strontium titanium tin oxide Sr$_2$TiSnO$_6$ in I4/m, (100) facet, 8.3 Å thin film | rigid-ion Morse (force field) (remark: doubtful) | γ$_{surf}$: 1.7 J/m^2
VPtNi intermetallic in Imm2, (010) facet, 3.7 Å thin film | RPBE (remark: doubtful: it includes the strain energy of another functional's geometry) | γ$_{surf}$: 2.7 J/m^2
Ti$_4$CS (100) in I$\bar{4}$m2, 4.5 Å thin film | PBEsol (remark: doubtful: it includes the strain energy of another functional's geometry) | γ$_{surf}$: 1.3 J/m^2
B20 CoSi (001), 4.4 Å thin film | PBEsol (remark: doubtful: it includes the strain energy of another functional's geometry) | γ$_{surf}$: 2.4 J/m^2
rock salt PbTe (110) in Fm$\bar{3}$m, 13.7 Å thin film | r2SCAN+rVV10 (remark: doubtful: it includes the strain energy of another functional's geometry) | γ$_{surf}$: 0.5 J/m^2
PtCuAl$_4$ intermetallic in R$\bar{3}$m, (11$\bar{2}$0) facet, 8.2 Å thin film | r2SCAN | γ$_{surf}$: 1.5 J/m^2
phenacite-type Ge$_3$N$_4$ (0001), 4.7 Å thin film | PBEsol (remark: doubtful: it includes the strain energy of another functional's geometry) | γ$_{surf}$: 2.2 J/m^2
hcp Ti (0001), 13.9 Å thin film | LDA (remark: doubtful: it includes the strain energy of another functional's geometry) | γ$_{surf}$: 2.2 J/m^2 [measured: Ti (P63/mmc): mean surface energy = 1.7 J/m²]
L11 PtPd in R-3m, (11-20) surface, 9.6 Å film | PET-OMAD-S (machine-learned potential) | γ$_{surf}$: 2.1 J/m^2
palladium nickel silicide PdNiSi$_2$ in Pmc2$_1$, (010) facet, 17.5 Å thin film | PBE (remark: doubtful: it includes the strain energy of another functional's geometry) | γ$_{surf}$: 1.7 J/m^2
MnP-type PdSn (100), 9.1 Å thin film | PET-MAD-S 1.6 (machine-learned potential) | γ$_{surf}$: 1.3 J/m^2
rutile (TiO$_2$), (100) facet, 9.2 Å thin film | MACE-MPA-0 (machine-learned potential) | γ$_{surf}$: 0.6 J/m^2 [measured: TiO2 (rutile, P42/mnm): mean surface energy = 2.2 J/m² (calorimetry)]